Calculations on a sheet of SiTe (P-3m1) (1 layer) with DFT (r2SCAN) (remark: doubtful: it includes the strain energy of another functional's geometry) yield an E_f of 0.1 eV per atom.